First-principles data

Crystal  Space group  System  Theory  Remark  Result
Tb₃FeGaS₇  P6₃  -  r²SCAN and HSE06  -  maximum polar-mode LO frequency ωLO 403 cm-1
LaAgZnAs₂  P3m1  -  r²SCAN + SOC  The undoped crystal's own electrons and holes change the coefficient by 10 μV/K or more up to 10¹⁸ per cm³ at 600 K and up to 10¹⁹ at 900 K, and the second set's often at heavier doping and lower temperature too. Those values hang on the gap, and on giving electrons and holes the same relaxation time. r2SCAN usually makes a gap too narrow. HSE06 gives these bands a gap of 0.71 eV  thermopower S (undoped, T = 300 K) 55 uV/K; thermopower S (undoped, T = 600 K) 45 uV/K; thermopower S (undoped, T = 900 K) 38 uV/K
ordered Mg₀.₂₅Hg₀.₂₅Zn₀.₅S  I4̄2m  -  DFT-r2SCAN  without LO-TO splitting  top zone-centre optical mode 375 cm-1
Al₃Sn(BO₃)₄  R32  -  DFT-r2SCAN  -  mean onsite force constant of the aluminum atoms 309 N/m; mean onsite force constant of the tin atoms 152 N/m; mean onsite force constant of the boron atoms 627 N/m; mean onsite force constant of the oxygen atoms 366 N/m
A15 Cr₃Si  -  -  DFT-r2SCAN  -  per-axis rms displacement of Cr atoms from equilibrium at 0 K 0.036 Å; per-axis rms displacement of Si atoms from equilibrium at 0 K 0.043 Å
CaMg₅Ga₂  Immm  -  DFT-r2SCAN  -  Drude plasma frequency 4.7 eV; root mean square electron velocity on the Fermi surface 0.74 ×10⁶ m/s; sum of the spin-up and spin-down DOS at the Fermi energy 0.35 per eV per atom; electron-phonon coupling strength 0.31; λtr 0.30; median phonon energy weighted by α_tr²F(ω)/ω 17 meV
TeS₂O₈  C2/m  holes  HSE06 + SOC  -  Seebeck coefficient α for a doping density of 1e+18/cm³ at 300 K 762 uV/K; Seebeck coefficient α for a doping density of 1e+19/cm³ at 300 K 564 uV/K; Seebeck coefficient α for a doping density of 1e+20/cm³ at 300 K 366 uV/K; Seebeck coefficient α for a doping density of 1e+21/cm³ at 300 K 168 uV/K
K2NiF4-type Ca₂SiO₄  -  conduction electrons  r²SCAN + SOC  -  maximum power factor divided by relaxation time at 300 K 3.3 ×10¹⁰ W/(m K² s); maximum power factor divided by relaxation time at 600 K 9.1 ×10¹⁰ W/(m K² s); maximum power factor divided by relaxation time at 900 K 16 ×10¹⁰ W/(m K² s)